Computed values

r2SCAN+rVV10 gives a neutral Hf vacancy (V<sub>Hf</sub>) (site 1 of 2) in Hf<sub>3</sub>FePt<sub>12</sub> [P4/mmm] (supercell of 32 atoms) a DOS within ~0.4 eV of E<sub>F</sub> of 0.581 states/eV per atom, a spin polarization ratio near the Fermi energy of -9.67 %, a M<sub>tot</sub> per cell of 10.2 μ_B and a maximum local spin moment of 3.701 μ_B.

DFT (LDA) predicts that an YScIn<sub>2</sub>N<sub>4</sub>(1 1 0) slab [P4mm] (d<sub>slab</sub> = 9.4 Å) has a computed min. direct gap of 0.809 eV.

SevenNet-l3i5 (machine-learned potential) predicts that CdAlBiTe [Cm] has a G<sub>Hill</sub> of 10.70 GPa, a modulus of elasticity (Hill average) of 29.24 GPa, a single-crystal elastic constant C11 of 51.69 GPa, a single-crystal elastic constant C12 of 29.92 GPa, a single-crystal elastic constant C13 of 25.44 GPa and a single-crystal elastic constant C33 of 61.99 GPa.

optB86b-vdW gives substitutional As on the Ta site (As<sub>Ta</sub>) in 2H-TaS<sub>2</sub> (1 out of 8) (remark: doubtful: it includes the strain energy of another functional's geometry) a substitution energy E<sub>sub</sub> of 4.30 eV.

hybrid DFT (HSE06) predicts that a neutral Sb vacancy (V<sub>Sb</sub>) in BaSrAg<sub>2</sub>Sb<sub>2</sub> [P-3m1] (supercell of 24 atoms) (remark: doubtful) has a M<sub>tot</sub> per cell of 0.500 μ_B and a maximum local spin moment of 0.032 μ_B.

MACE-MPA-0 (machine-learned potential) gives substitutional Ga on the Ge site (Ga<sub>Ge</sub>) in Nb<sub>2</sub>BGe [P6<sub>3</sub>/mmc] (1 out of 8) a substitution energy E<sub>sub</sub> of 0.16 eV.

DFT (r2SCAN) gives La<sub>2</sub>Y<sub>2</sub>Ge<sub>2</sub>O [I4/mmm] a formation energy from the elements of -1.59 eV per atom.

DFT-PBEsol predicts that Ba<sub>2</sub>PrSbO<sub>6</sub> [R-3] has a maximum local spin moment of 1.772 μ_B.